DFT results

Within r2SCAN+rVV10, TiSCl [Pmmn] is found to have a K0 of 33 GPa.
Na7CN2 [R-3m] was studied in r2SCAN, where its ΔEf equals -0.25 eV atom⁻¹.
Within r2SCAN, NdNi2Sb2 [I4/mmm] is found to have a spectral width of the hyperbolic region of 0.00 eV, a C* of 7, a CIELAB lightness of 75, a CIELAB red–green component of 1, a colour coordinate b* of 7 and a minimum plasma energy over polarizations of 4.17 eV.
Within r2SCAN+rVV10, Sr3Bi2O [Pbam] is found to have a ρ_calc of 6.33 g/cm³, an E_compound − E_competing phases of 73 meV per atom, a cohesive energy Ec of 3.91 eV atom⁻¹ and a density of states at the Fermi level of 0.06 per eV per atom.
Experiment gives TiO2 (phase not stated) a formation enthalpy of -938.7 kJ/mol (298 K). Within r2SCAN+rVV10, baddeleyite titanium(IV) oxide is found to have a ΔEf of -3.35 eV atom⁻¹.
Within r2SCAN, a (001)-oriented surface of NbNiOs [Pnma] (no spin) is found to have a surface energy of 2.36 J m⁻².
lithium metagallate [P4_12_12] was studied in r2SCAN, where its K0 equals 93 GPa.
Within r2SCAN, orthorhombic lithium superoxide is found to have a ρ_calc of 2.41 g/cm³, an E_compound − E_competing phases of 40 meV per atom and a cohesive energy Ec of 3.41 eV atom⁻¹.
Within Boltzmann equation in the hybrid HSE06+D3, InC3Te [R-3m] (temperature: 300) is found to have a HSE06-BTE average phonon linewidth normalized by frequency at room temperature of 1.00 % and a relative coherence contribution to the lattice thermal conductivity at room temperature (BTE, HSE06) of 1.00 %.
Within r2SCAN, the (01-12) surface of MgCN2 [R-3m] is found to have an ionization potential (IP) of 5.67 eV.
LaGaN2 [P4/nmm] was studied in r2SCAN, where its average volume per atom equals 13.8 Å3/atom.
CuAuGaAlTe4 [I-4] was studied in r2SCAN+rVV10, where its ρ_calc equals 6.38 g/cm³, its E_compound − E_competing phases equals 26 meV per atom and its cohesive energy Ec equals 3.40 eV atom⁻¹.
NiGa [P6/mmm] was studied in r2SCAN, from the Fermi surface, where its ⟨ħω_p⟩ equals 5.61 eV.
Within r2SCAN, MgIn [I4_1/a] is found to have a K0 of 45 GPa.
Within r2SCAN+U, Nd2Cu2O5 [Pbam] is found to have a K0 of 132 GPa.
Within r2SCAN, YZr2N3 [P4/nmm] is found to have a K0 of 223 GPa.
Within HSE06+D3, Sn(BF4)2 [Fm-3m] is found to have an average volume per atom of 16.8 Å3/atom.
PrNiZnAl3 [P-6m2] was studied in phonons alone in r2SCAN, at 300 K, where its electron λ_mfp (300 K, r2SCAN) equals 9.1 nm.
Within r2SCAN, Mg3Al4C4Se [R-3m] is found to have a total magnetic moment per atom of 0.00 Bohr magnetons per atom.
Ta8WOsSb2 [P4mm] was studied in r2SCAN+rVV10, where its rigidity modulus equals 52 GPa and its Young's modulus equals 134 GPa.
Within r2SCAN, a (001)-oriented surface of lanthanum strontium aluminate [I4mm] (remark: may be polar) is found to have a surface energy of 1.10 J m⁻².
Within r2SCAN, Ti4SiN2 [Cmcm] is found to have a ΔEf of -1.44 eV atom⁻¹.
Within r2SCAN, NbIn7S2 [P-3m1] is found to have a rigidity modulus of 9 GPa and a Young's modulus of 26 GPa.
A (30-31)-oriented surface of SrAu4Zn [P-6m2] was studied in r2SCAN, where its surface energy equals 0.81 J m⁻².